formula & space group & case & method & remark & result \\
\hline
uncoated wurtzite-phase ZnO (10-10) & - & ordered monolayer of C6H6O (R-OH → RO* + H*, R = phenyl, H* on a surface anion) & r²SCAN+rVV10 on rev-vdW-DF2 geometries & not checked against measurements; a small difference, which magnifies errors & reaction energy per additional molecule as coverage goes from 2.39 to 2.98 nm⁻² (negative if favourable) -2.5 eV; reaction energy per additional molecule as coverage goes from 2.98 to 3.98 nm⁻² (negative if favourable) -0.9 eV \\
wurtzite gallium(III) nitride & P63mc, No. 186 & Li-Li pair (Li_i–Li_Ga), charge +1, spin 1, about Cs symmetry, nucleus: N with 3 Ga at 1.94 to 1.98 Å and 1 Li at 1.96 Å, with the most spin, mean of 2 alike & r²SCAN on HSE06 geometries & in a test radical the isotropic part was over 25% off the all-electron value & isotropic part of the nitrogen-14 hyperfine tensor 21.3 MHz; ¹⁴N anisotropic hyperfine constant b (A∥ = a + 2b) 15.5 MHz \\